crystal  symmetry  system  functional  remark  result
rock-salt PbSe  Fm-3m  Au in an interstitial position  HSE06 + a hydrogenic model with r2SCAN's band mass  a lower state may be missing; spin-orbit coupling matters here, and is left out; less sure for a partly filled d or f shell; this method missed its lab check  (+/0) donor level above the valence band 0.72 eV; (+/0) donor level below the conduction band 0.00 eV
In-Ga-Zn oxide (amorphous, 2:3:1 metal atomic ratio)  -  In atom (bonded to 4 O; 3.41 Å from the defect) at an O vacancy with one H 2.5 Å away (charge -1; as H on metal; the missing O was bonded to 2 In, 1 Ga and 1 Zn; the metals nearest to the vacant site are In at 1.6 Å, Ga at 1.7 Å, Zn at 2.3 Å, In at 2.6 Å and In at 3.5 Å)  LAK on r2SCAN geometries  such values missed their lab check, which had only other elements; a learned potential made the glass; metals trap two of the electrons, and in HSE06 such forms are almost never as stable as charge +1; the sign means little, as η is near 1  ¹¹⁵In C_Q 196 MHz
reactant complex of the gas-phase abstraction Rh(acac)(cod) + CH3 → Rh(CH3C(O)CHC(CH2)O)(cod) + CH4  -  doublet; acac: acetylacetonate, cod: 1,5-cyclooctadiene  ωB97X-D3(BJ)  -  S_rel (298 K, 1 bar, separated reactants as zero) -140.5 J/(mol K); bond length d_Rh–C of the additional bond between the two reacting species 2.03 Å; Mayer bond order (MBO) of the additional Rh–C bond linking the reactants 1.03; net charge of the first reactant fragment from Hirshfeld population analysis 0.19 e; net spin population on the first reactant fragment 0.98
NH2/NH-terminated β-Si3N4(0001) (6.0 and 6.0 nm⁻², respectively)  -  reaction N-H* + SiH3Cl → N-SiH3* + HCl (first ligand exchange), calculated in a cell of 1.50 square nanometers  transition-state theory on rev-vdW-DF2//r2SCAN+rVV10  r2SCAN+rVV10 missed its lab check on barriers; the products lie above the transition state  common logarithm of the reaction rate in s⁻¹ per open site under 1 Torr of reactant gas at 100 °C 0.7; common logarithm of the reaction rate in s⁻¹ per open site under 1 Torr of reactant gas at 200 °C 0.8; common logarithm of the reaction rate in s⁻¹ per open site under 1 Torr of reactant gas at 300 °C 0.8; common logarithm of the reaction rate in s⁻¹ per open site under 1 Torr of reactant gas at 400 °C 0.9; log10(k/s⁻¹) for barrier crossing from an intermediate at 100 °C 7.1; log10(k/s⁻¹) for barrier crossing from an intermediate at 200 °C 8.2